Simulation summary

1. Mg-doped tetragonal (P42/nmc) HfO2 with Mg on 3.12% of cation sites and compensating vacancies on 1.56% of O sites, fully relaxed Hf31MgO63 supercell, one special quasi-random structure: DFT-HSE06 (remark: not checked against measurements; the tetragonal cell is distorted, and is tetragonal only on average) theoretical band gap (counting any defect levels) 6.00 eV
2. isolated slab with 2 metal-atom layers built from bulk ferroelectric Pca21 HfO2 in the (100) orientation, polar c axis, bare surfaces: one-shot HSE06 on r²SCAN+rVV10 orbitals and geometries (remark: not checked against measurements) bulk energy of the parent phase with respect to monoclinic P21/c bulk 71.9 meV per cation
3. isolated neutral Ru–Ir atom pair, lowest state found, E(AB) − E(A) − E(B): scalar-relativistic Hartree-Fock (remark: not checked against measurements) interaction energy ΔE_int at 0.4 Å 7685.6 eV, interaction energy ΔE_int at 0.45 Å 5329.7 eV, interaction energy ΔE_int at 0.5 Å 3776.5 eV, interaction energy ΔE_int at 0.6 Å 2046.1 eV, interaction energy ΔE_int at 0.7 Å 1177.3 eV, interaction energy ΔE_int at 0.8 Å 687.1 eV
4. the gas-phase dissociation IrCl → Ir + Cl: B2GP-PLYP-D3(BJ)//ωB97X-D3(BJ) (remark: not checked against measurements) bond dissociation energy (BDE) at 0 K 3.46 eV
5. aluminum diboride (AlB2) (P6/mmm, no. 191), DFT-r2SCAN optimised crystal structure: LAK + Boltzmann transport with a constant relaxation time (remark: the same calculation in r2SCAN missed its lab check on Hall coefficients for a constant mean free path) weak-field ordinary Hall coefficient at 295 K with the magnetic field along the a axis -1.34 ×10⁻¹⁰ m³/C, RH (ordinary, B → 0, B ∥ c, T = 295 K, negative if electron-like) 0.657 ×10⁻¹⁰ m³/C, ordinary ⟨RH⟩ (295 K, B → 0, orientation average) -0.673 ×10⁻¹⁰ m³/C
6. a-InGaZnO (In:Ga:Zn = 2:2:1), Ga atom (neighbours O at 1.82, 1.83, 1.86 and 1.91 Å; nearest metal Zn at 3.00 Å), quenched structure 8, no defects: DFT-r2SCAN (remark: not checked against measurements; a learned potential made the glass) initial-state Ga 1s core-level shift (CLS) from the mean Ga binding energy in the defect-free film 0.10 eV
7. a-Al2O3 with a surface OH coverage of 7.2 per nm², thiophene adsorbed, 1.11 nm² supercell: rev-vdW-DF2//r²SCAN+rVV10 (remark: not checked against measurements; includes a surface proton's move; one patch of a glass that a learned potential made; the slab has a lower form) molecular E_ads, negative for exothermic adsorption -0.65 eV
8. H/Si(111) (1 ML, one H on each top Si), Hf atom (in Cl3Hf; bonded to 3 Cl, and to Si of the surface) of the adsorbed product of the step Si-H* + HfCl4 → Si-HfCl3* + HCl, adsorbed at a surface density of 0.87 × 10¹⁴ per cm²: r²SCAN ΔSCF on r²SCAN+rVV10 geometries (remark: not checked against measurements; the product may have lower forms; less sure for a transition metal in a compound) Hf 4f7/2 initial-state shift vs. Hf bound to 4 Cl in HfCl4(g) -0.29 eV
9. HCOOH on amorphous Si2N2O with 1.7 NH2/nm², 3.4 OH/nm² and 3.4 NH/nm², undissociated, 0.85 molecules/nm²: ωB97M-V//r²SCAN+rVV10 (remark: not checked against measurements; one small patch, and a learned potential made the glass; the surface is metastable, as it has a lower form) electronic adsorption energy ΔE_ads, exothermic negative -0.87 eV
10. polar o-HfO2 with 3.12% of the cations replaced by Ca and 1.56% of the O sites left vacant as compensation, lattice-matched to the polar phase's (111) plane under -1% biaxial strain, own minimum-energy orientation, cation disorder from a single Hf31CaO63 SQS: DFT-r2SCAN (remark: not checked against measurements) smallest pseudocubic lattice constant 5.018 angstrom, intermediate edge length of the pseudocubic cell 5.063 angstrom, largest pseudocubic lattice parameter 5.227 angstrom
11. isolated neutral Be–Ru atom pair, lowest electronic state identified: scalar-relativistic r²SCAN E(HOMO) at a distance of 1.5 Å -4.88 eV, E(HOMO) at a distance of 1.6 Å -4.65 eV, E(HOMO) at a distance of 1.8 Å -4.34 eV
12. SiCl4 adsorption complex on hydroxylated rutile SnO2(110) (4.7 terminal OH/nm², 4.7 bridging OH/nm²), undissociated, 0.78 molecules/nm²: r²SCAN+rVV10 closest H···Cl hydrogen-bonding contact, surface O-H as donor 2.56 angstrom, largest Δd(Si-Cl) on adsorption 0.003 angstrom